Computed values

[r2SCAN+rVV10] perovskite superlattice with CaTiO3 and CaZrO3 layered parallel to the (001) plane, period of 1 + 1 cation layers, stress-free P21 structure, a ≤ b in pseudocubic notation (remark: this method missed its lab check; the cell is polar, so this may be a frozen ferroelectric's response): frequency of the soft mode polarized along a = 80 cm^-1, soft-mode frequency along the b axis = 143 cm^-1, frequency of the soft mode polarized along c = 132 cm^-1, fraction of the a-axis ionic permittivity due to the soft mode = 0.13, proportion of the ionic dielectric response along b arising from the soft phonon = 0.15, relative contribution of the soft mode to the lattice dielectric constant along c = 0.17
[r2SCAN+rVV10] anatase polymorph of TiO2 with 4 Mg and 8 Sb incorporated substitutionally at Ti sites for every 12 formula units, energetically most favorable arrangement found, no external stress, Cm space group, axes of the anatase parent cell with a ≤ b (remark: this method missed its lab check): frequency of the soft mode polarized along a = 278 cm^-1, soft-mode frequency along the b axis = 288 cm^-1, frequency of the soft mode polarized along c = 425 cm^-1, fraction of the a-axis ionic permittivity due to the soft mode = 0.19, proportion of the ionic dielectric response along b arising from the soft phonon = 0.37, relative contribution of the soft mode to the lattice dielectric constant along c = 0.27
[DFT (PBEsol)] perovskite SrZrO3 with 1 Mg_Zr and 1 W_Zr substitutions in 8 formula units, most stable configuration found, fully relaxed, P-1 symmetry, pseudocubic a ≤ b ≤ c (remark: the same calculation in r2SCAN+rVV10 missed its lab check; its force constants are noisier than usual): frequency of the soft mode polarized along a = 84 cm^-1, soft-mode frequency along the b axis = 76 cm^-1, frequency of the soft mode polarized along c = 132 cm^-1, fraction of the a-axis ionic permittivity due to the soft mode = 0.17, proportion of the ionic dielectric response along b arising from the soft phonon = 0.15, relative contribution of the soft mode to the lattice dielectric constant along c = 0.16
[DFT (PBEsol)] (101)-oriented TiO2/ZrO2 superlattice in the rutile structure, P21/c phase, 2/2 stacking of cation planes, no applied stress, in the undistorted rutile frame (remark: the same calculation in r2SCAN+rVV10 missed its lab check; undoped rutile TiO2 comes out much too soft): frequency of the soft mode polarized along a = 193 cm^-1, soft-mode frequency along the b axis = 81 cm^-1, frequency of the soft mode polarized along c = 172 cm^-1, fraction of the a-axis ionic permittivity due to the soft mode = 0.29, proportion of the ionic dielectric response along b arising from the soft phonon = 0.34, relative contribution of the soft mode to the lattice dielectric constant along c = 0.14
[DFT (PBEsol)] (101)-oriented TiO2/SnO2 superlattice in the rutile structure, monoclinic Pc, 1:3 cation planes per period, zero-stress geometry, ideal rutile frame (remark: the same calculation in r2SCAN+rVV10 missed its lab check; undoped rutile TiO2 comes out much too soft): frequency of the soft mode polarized along a = 217 cm^-1, soft-mode frequency along the b axis = 94 cm^-1, frequency of the soft mode polarized along c = 384 cm^-1, fraction of the a-axis ionic permittivity due to the soft mode = 0.21, proportion of the ionic dielectric response along b arising from the soft phonon = 0.28, relative contribution of the soft mode to the lattice dielectric constant along c = 0.22
[DFT (PBEsol)] (101)-oriented TiO2/SiO2 superlattice in the rutile structure, P21/c phase, 3/1 stacking of cation planes, no applied stress, in the undistorted rutile frame (remark: the same calculation in r2SCAN+rVV10 missed its lab check; undoped rutile TiO2 comes out much too soft): frequency of the soft mode polarized along a = 61 cm^-1, soft-mode frequency along the b axis = 61 cm^-1, frequency of the soft mode polarized along c = 61 cm^-1, fraction of the a-axis ionic permittivity due to the soft mode = 0.21, proportion of the ionic dielectric response along b arising from the soft phonon = 0.29, relative contribution of the soft mode to the lattice dielectric constant along c = 0.48
[DFT (PBEsol)] perovskite phase of KTaO3, (111) film at +2% biaxial strain, space group Cm, pseudocubic axes a ≤ b ≤ c (remark: the same calculation in r2SCAN+rVV10 missed its lab check; functionals disagree on how polar it is; the cell is polar, so this may be a frozen ferroelectric's response; r2SCAN+rVV10 missed a lab check of how strain shifts anatase's soft mode; the soft mode is very sensitive to the pseudopotentials): frequency of the soft mode polarized along a = 86 cm^-1, soft-mode frequency along the b axis = 86 cm^-1, frequency of the soft mode polarized along c = 136 cm^-1, fraction of the a-axis ionic permittivity due to the soft mode = 0.63, proportion of the ionic dielectric response along b arising from the soft phonon = 0.63, relative contribution of the soft mode to the lattice dielectric constant along c = 0.74